First-principles data

monoclinic GaIn2NaI4 (space group P2/m), neutral I-on-Na antisite (I_Na), 32-atom host supercell
functional: WC
remark: doubtful
total magnetic moment per cell: 0.484 Bohr magnetons
maximum local spin moment: 0.131 Bohr magnetons

tetragonal AlHfC2 (space group P4/mmm), Sn incorporated on the Al sublattice (Sn_Al), sublattice concentration 1/8
functional: HSE12s
electronic density of states near the Fermi level (within about 0.4 eV): 0.437 states/eV per atom

ramsdellite titanium dioxide, Au incorporated on the Ti sublattice (Au_Ti), sublattice concentration 1/8
functional: AK13
total magnetic moment per cell: 1 Bohr magnetons
maximum local spin moment: 0.365 Bohr magnetons

tetragonal Mo3TaTi2(110) surface (space group P4mm), slab thickness = 8.9 Å
functional: BEEF-vdW
E_vac − EF: 4.68 eV